formula & symmetry & case & functional & remark & ΔE$_{f}$ [eV per atom] & expt. \\
\hline
InAlPSb & R3m, #160 & - & PET-OMat-S (machine-learned potential) & - & -0.23 & - \\
GeO2 & Fm-3m & - & DFT (r2SCAN) & doubtful: it includes the strain energy of another functional's geometry & -1.05 & GeO2 (phase not stated): formation enthalpy = -138.7 kcal/mol (crystalline) \\
CSiO$_{4}$ & P-6m2, #187 & - & r²SCAN+D3(BJ) & - & -1.75 & - \\
Hg$_{3}$SeTe$_{2}$ & P-3m1, #164 & - & AM05 & - & -0.23 & - \\
AgBF$_{4}$ (silver fluoborate) & Cmcm, #63 & - & LAK & doubtful: it includes the strain energy of another functional's geometry & -2.58 & - \\
Na2NI & P-6m2 & - & r²SCAN+D4 & doubtful: it includes the strain energy of another functional's geometry & -0.75 & - \\
Hf2Ti2MoN5 & R3m & - & SevenNet-0 (machine-learned potential) & - & -1.45 & - \\
Ca2Ag2CTe & P-6m2 & - & DFT-PBEsol & - & 0.08 & - \\
Pb3Si5C4Ge4 & Pm & - & PET-OMat-S (machine-learned potential) & - & 0.47 & - \\
ZrO$_{2}$ (zirconium(IV) oxide) & Pnma, #62 & - & DFT (LDA) & doubtful: it includes the strain energy of another functional's geometry & -3.55 & ZrO2 (monoclinic, P21/c): formation enthalpy = -258.5 kcal/mol (298 K) \\
LaPtNiSi$_{2}$ & I4mm, #107 & - & DFT-PBEsol & - & -0.92 & - \\
ordered Al$_{0.5}$In$_{1.5}$O$_{3}$ & R-3, #148 & R3 ordering, 12% unlike pairs & SevenNet-0 (machine-learned potential) & - & -1.89 & - \\
SiSn & Pm-3m & - & DFT (LDA) & - & 0.39 & - \\
K$_{5}$Mn$_{3}$O$_{6}$ & I-42d, #122 & - & PBE+U & - & -1.66 & - \\
Hf2TiMoSi4 & Pm & - & r²SCAN+rVV10 & doubtful: it includes the strain energy of another functional's geometry & -0.66 & - \\
MgC6 & P6/mmm & - & DFT (LDA) & doubtful: it includes the strain energy of another functional's geometry & 0.32 & - \\